{"formula": "Ca4GeBi", "sg": "C2/c", "xc": "r2SCAN meta-GGA", "mean Bader basin volume (Ca) [Å³]": 21.2, "mean Bader basin volume (Ge) [Å³]": 45.6, "mean Bader basin volume (Bi) [Å³]": 63.5}
{"formula": "U2NpZrN4", "sg": "P2/m, No. 10", "xc": "r2SCAN meta-GGA", "field gradient Vzz (Zr) [×10²¹ V/m²]": -2.87, "field gradient's asymmetry (Zr)": 0.20, "quadrupole coupling size (Zr) [MHz]": 12.2, "highest NQR line (Zr) [MHz]": 3.64}
{"formula": "CuCo2(AsO4)2", "sg": "P-1, No. 2", "xc": "r²SCAN+U", "electron effective mass [m_e]": 6.70}
{"formula": "Nb6FeNi", "sg": "Pm-3, No. 200", "xc": "r2SCAN meta-GGA", "shear modulus [GPa]": 79.3, "Young's modulus [GPa]": 208, "Poisson ratio": 0.31, "density [g/cm³]": 8.47, "hydrostatic bulk modulus [GPa]": 181, "universal anisotropy index": 0.62}